Simulation summary

According to r2SCAN, calibrated, Fe5Si [P-3m1] (element: Fe) has an isomer shift of ⁵⁷Fe of 0.11 mm/s.
According to r2SCAN, calibrated, FePt8Ga7Sn8 [#216] (element: Fe) has an isomer shift of ⁵⁷Fe of 0.40 mm/s.
At the r2SCAN+rVV10, calibrated level, FeZn15Sn16Sb16As16 [#1] (element: Fe) shows an isomer shift of ⁵⁷Fe of 0.32 mm/s.
At the r2SCAN, calibrated level, ThFe2SiC [#63] (element: Fe) shows an isomer shift of ⁵⁷Fe of 0.11 mm/s.